{"formula": "gaseous Mn(CF3)(CO)4⁺", "case": "doublet, cation of: tetracarbonyl(trifluoromethyl)manganese", "xc": "ωB97X-D3(BJ)", "remark": "a ground state's spin is unsure", "minimum Mn–C distance between central atom and ligand [Å]": 1.933, "maximum Mn–C distance (central atom to ligand) [Å]": 2.060, "smallest C–Mn–C valence angle [°]": 88, "max. bond angle C-Mn-C [°]": 176}
{"formula": "ordered In0.5Al0.5P", "sg": "P-4m2", "case": "point defect Si_Al", "xc": "r2SCAN with HSE06 band edges", "remark": "a further charge may be stable; this method missed its lab check", "most positive stable charge state [e]": 1, "minimum stable charge q_min [e]": 0.00}